We ran PBEsol + Kubo-Greenwood on zinc atoms randomly occupying rhodium lattice sites in Rh (Fm3̄m, #225) (N_defects/N_sites = 12.0/100, static ions, directional average) and found that its ρ_0 is 37.2 μΩ cm and its ratio of residual resistivity ρ_0 to defect content is 3.1 μΩ cm per % of sites. We ran PBEsol + Kubo-Greenwood on tungsten atoms randomly occupying rhodium lattice sites in RhAl (Pm3̄m, #221) (11.8 defects per 100 lattice sites, i.e. 24% of the Rh sublattice, static lattice, directionally averaged) and found that its ρ_0 is 153 μΩ cm and its ratio of residual resistivity ρ_0 to defect content is 13 μΩ cm per % of sites. When randomly placed Pt atoms on Ti sites in TiSi2 (Fddd) (2.9 per 100 lattice sites, or 9% of the Ti sites, atoms at rest, averaged over directions) is calculated with LDA + Kubo-Greenwood on PBEsol geometries, the ρ_0 is 125 μΩ cm and the ratio of residual resistivity ρ_0 to defect content is 44 μΩ cm per % of sites. We ran PBEsol + Kubo-Greenwood on Ni₆₀Al₁₅N₂₅ (amorphous) (MQ model, ferromagnetic initialisation, without lattice vibrations, both spin channels conducting in parallel) (remark: this method missed its lab check on glasses; spin mixing could raise it; some light atoms bonded to each other; a learned potential made the glass) and found that its zero-temperature resistivity is 217 μΩ cm.